formula & symmetry & case & functional & remark & result \\
\hline
AgIn3 & P-6m2 & (11-20) facet, 6.5 Å thin film & r2SCAN+D3(BJ) & doubtful & near-Fermi-level density of states (DOS, window half-width ≈ 0.2 eV) 0.337 states/eV per atom \\
TlCdSb & - & slab model of the (010) surface, approx. thickness 10 Å, Hg instead of the outermost Tl & vdW-DF-C09 & - & near-Fermi-level density of states (DOS, window half-width ≈ 0.2 eV) 0.391 states/eV per atom \\
BaInP & - & slab model of the (100) surface, film thickness ~8 Å, plane indexed on the ordered lattice, Ca replacing the outermost Ba atoms & WC & - & near-Fermi-level density of states (DOS, window half-width ≈ 0.2 eV) 0.280 states/eV per atom \\
LaRu2B2 & Fddd & (010) facet, 9.1 Å thin film & vdW-DF2 & - & near-Fermi-level density of states (DOS, window half-width ≈ 0.2 eV) 0.613 states/eV per atom \\
C40 NbSi2 & P6422 & (11-20) surface, 8.7 Å film & r²SCAN & - & near-Fermi-level density of states (DOS, window half-width ≈ 0.2 eV) 0.322 states/eV per atom \\
Zr3Ru2Si4 & C2/m & - & GGA-PBEsol & - & near-Fermi-level density of states (DOS, window half-width ≈ 0.2 eV) 0.483 states/eV per atom; modulus of rigidity (Hill average) 90.06 GPa; VRH Young's modulus 230.0 GPa; polycrystalline Poisson's ratio ν (Hill average) 0.277; polycrystalline longitudinal sound velocity 6.589 km/s; isotropic aggregate VS 3.659 km/s \\
Ca3RhIn3Ge2 & P-62m & (10-10) facet, 6.3 Å thin film & r2SCAN+D3(BJ) & - & near-Fermi-level density of states (DOS, window half-width ≈ 0.2 eV) 0.749 states/eV per atom \\
ScAg2Zn & P4mm & (110) facet, 4.7 Å thin film & r2SCAN+D3(BJ) & - & near-Fermi-level density of states (DOS, window half-width ≈ 0.2 eV) 0.802 states/eV per atom \\
Ti2C & Pnma & (100) facet, 19.8 Å thin film & GGA-PBEsol & - & near-Fermi-level density of states (DOS, window half-width ≈ 0.2 eV) 0.777 states/eV per atom \\
V2Pd & P4/nmm & (100) facet, 4.4 Å thin film & GGA-PBEsol & - & near-Fermi-level density of states (DOS, window half-width ≈ 0.2 eV) 1.006 states/eV per atom \\
Ti4CO5 & C2/m & (100) facet, 18.3 Å thin film & r²SCAN & - & near-Fermi-level density of states (DOS, window half-width ≈ 0.2 eV) 0.335 states/eV per atom \\
Y2PdGa & P4/mmm & (110) facet, 12.4 Å thin film & GGA-PBEsol & doubtful & near-Fermi-level density of states (DOS, window half-width ≈ 0.2 eV) 0.667 states/eV per atom \\
Ba4SnP & P4/mmm & (101) facet, 18.2 Å thin film & r²SCAN & - & near-Fermi-level density of states (DOS, window half-width ≈ 0.2 eV) 0.575 states/eV per atom \\
MnFe2Ga & Immm & (100) facet, 8.8 Å thin film & r²SCAN & - & near-Fermi-level density of states (DOS, window half-width ≈ 0.2 eV) 0.684 states/eV per atom; spin polarization near the Fermi level -43.21 %; highest spin moment of any atom 4.160 μB \\
ScCoC2 & P4/nmm & (100) facet, 8.3 Å thin film & HISS & - & near-Fermi-level density of states (DOS, window half-width ≈ 0.2 eV) 0.128 states/eV per atom \\
Cu8In & I4/mmm & (100) surface, 7.8 Å film & GGA-PBEsol & doubtful & near-Fermi-level density of states (DOS, window half-width ≈ 0.2 eV) 0.274 states/eV per atom \\
YbTl3 & - & slab model of the (111) surface, ≈8-Å-thick layer & HSEsol & doubtful & near-Fermi-level density of states (DOS, window half-width ≈ 0.2 eV) 0.498 states/eV per atom \\
PtAu3 & I4/mmm & (100) facet, 10.3 Å thin film & DFT-LDA & doubtful & near-Fermi-level density of states (DOS, window half-width ≈ 0.2 eV) 0.334 states/eV per atom \\
Y3N2 & R-3m & - & GAM & - & near-Fermi-level density of states (DOS, window half-width ≈ 0.2 eV) 0.623 states/eV per atom \\
SrMg5Pd2 & Immm & - & mBEEF & - & near-Fermi-level density of states (DOS, window half-width ≈ 0.2 eV) 0.493 states/eV per atom \\
Mg4IrCu & P4/mmm & - & r²SCAN & - & near-Fermi-level density of states (DOS, window half-width ≈ 0.2 eV) 0.288 states/eV per atom \\
Ti2NbIn & Fm-3m & (110) facet, 4.6 Å thin film & MS-PBEl & - & near-Fermi-level density of states (DOS, window half-width ≈ 0.2 eV) 1.342 states/eV per atom \\
Bi2Pd & Fm-3m & (110) facet, 7.2 Å thin film & HSE & - & near-Fermi-level density of states (DOS, window half-width ≈ 0.2 eV) 0.338 states/eV per atom \\
Fe3RhPd2 & Cmmm & (100) facet, 7.5 Å thin film & r²SCAN & - & near-Fermi-level density of states (DOS, window half-width ≈ 0.2 eV) 0.765 states/eV per atom; spin polarization near the Fermi level -71.58 %; highest spin moment of any atom 3.344 μB \\
PdAu3In & Cmcm & (001) surface, 7.9 Å film & GGA-PBEsol & - & near-Fermi-level density of states (DOS, window half-width ≈ 0.2 eV) 0.353 states/eV per atom \\
Sc2SbSe & P-6m2 & (11-20) surface, 7.9 Å film & mBEEF & - & near-Fermi-level density of states (DOS, window half-width ≈ 0.2 eV) 0.636 states/eV per atom \\
HfZr3S6 & C2/m & (010) surface, 16.0 Å film & r²SCAN & - & near-Fermi-level density of states (DOS, window half-width ≈ 0.2 eV) 0.388 states/eV per atom \\
HfAuN & - & (010) film, about 10 Å thick (on the ordered crystal's own axes), with Hg for the outermost Au & GGA-PBEsol & - & near-Fermi-level density of states (DOS, window half-width ≈ 0.2 eV) 0.209 states/eV per atom \\
Pd2AgSb & - & slab model of the (110) surface, film thickness ~9 Å, plane indexed on the ordered lattice, Cu replacing the outermost Ag atoms & GGA-PBEsol & doubtful & near-Fermi-level density of states (DOS, window half-width ≈ 0.2 eV) 0.534 states/eV per atom \\
CeTeCl & - & (001) film, about 8 Å thick, with Se for the outermost Te & TASK & - & near-Fermi-level density of states (DOS, window half-width ≈ 0.2 eV) 1.810 states/eV per atom; spin polarization near the Fermi level 100 %; highest spin moment of any atom 1.042 μB \\
CoPt4Ni4 & I4/mmm & (100) facet, 15.8 Å thin film & r²SCAN & - & near-Fermi-level density of states (DOS, window half-width ≈ 0.2 eV) 0.931 states/eV per atom; spin polarization near the Fermi level -61.59 %; highest spin moment of any atom 2.226 μB \\
CrRh2 & P63/mmc & (10-10) surface, 9.2 Å film & GGA-PBEsol & doubtful & near-Fermi-level density of states (DOS, window half-width ≈ 0.2 eV) 1.093 states/eV per atom; spin polarization near the Fermi level 6.68 %; highest spin moment of any atom 1.862 μB \\